DFT results

When LiPbLuO₄ (Cmc2₁, no. 36) is calculated with r2SCAN meta-GGA, the net magnetic moment is 0.00 μB/atom.
When AgNiF₆ (P1̄, no. 2) is calculated with r2SCAN+U, the net magnetic moment is 0.00 μB/atom.
When Ta3Mo5B7 (Pmm2) is calculated with GGA-PBE, the net magnetic moment is 0.00 μB/atom.
We ran r2SCAN meta-GGA on KTl (Pm3̄m, no. 221) and found that its net magnetic moment is 0.00 μB/atom.
We ran r2SCAN meta-GGA on β-NiB₄O₇ (remark: the magnetic order is undecided) and found that its net magnetic moment is 0.00 μB/atom.
When CaAl2Se4 (Cccm) is calculated with HSEsol, the net magnetic moment is 0.00 μB/atom.
When CsLi₂FeF₆ (Immm, no. 71) is calculated with r2SCAN meta-GGA, the net magnetic moment is 0.00 μB/atom.
When Rb₂NaLiTe₂ (P4̄m2, no. 115) is calculated with r2SCAN meta-GGA, the net magnetic moment is 0.00 μB/atom.
When RbHgBi (P4/nmm, no. 129) is calculated with r2SCAN meta-GGA, the net magnetic moment is 0.00 μB/atom.
When AgF₃ (C222₁, no. 20) is calculated with r2SCAN meta-GGA, the net magnetic moment is 0.00 μB/atom.
We ran r2SCAN meta-GGA on Ta₃B₈ (Cmmm, no. 65) and found that its net magnetic moment is 0.00 μB/atom.
We ran r2SCAN+U on BaLaBiMnO₆ (P2₁, no. 4) and found that its net magnetic moment is 0.00 μB/atom.
When Fe₇ZnC (I4̄m2, no. 119) is calculated with GGA-PBE, the net magnetic moment is 1.70 μB/atom.
When CsHoZnSe₃ (Cmcm, no. 63) is calculated with r2SCAN+rVV10 (remark: 4f moments left out), the net magnetic moment is 0.00 μB/atom.
We ran r2SCAN+rVV10 on Ba₂CoSb₂ (Ibam, no. 72) and found that its net magnetic moment is 0.00 μB/atom.
We ran r2SCAN meta-GGA on Sr(BrO₃)₂ (Cc, no. 9) and found that its net magnetic moment is 0.00 μB/atom.
We ran r2SCAN+rVV10 on Cs2AgBr4 (P4/mmm) and found that its net magnetic moment is 0.00 μB/atom.
When MnGe₄Te₅ (Pmn2₁, no. 31) is calculated with r2SCAN meta-GGA, the net magnetic moment is 0.00 μB/atom.
When Ga3Te3I2Br (P31m) is calculated with r2SCAN+rVV10, the net magnetic moment is 0.00 μB/atom.
When double perovskite AgBa₂IO₆ is calculated with GGA-PBE, the net magnetic moment is 0.00 μB/atom.
We ran r2SCAN meta-GGA on Zr₂NiAs (Pmmn, no. 59) and found that its net magnetic moment is 0.00 μB/atom.
When TlHgF₃ (Pm3̄m, no. 221) is calculated with GGA-PBE, the net magnetic moment is 0.00 μB/atom.
We ran GGA-PBE on CsLi4Cl5 (P2/m) and found that its net magnetic moment is 0.00 μB/atom.
When Ni₂RhPtZn₄ (I4/mmm, no. 139) is calculated with r2SCAN meta-GGA, the net magnetic moment is 0.00 μB/atom.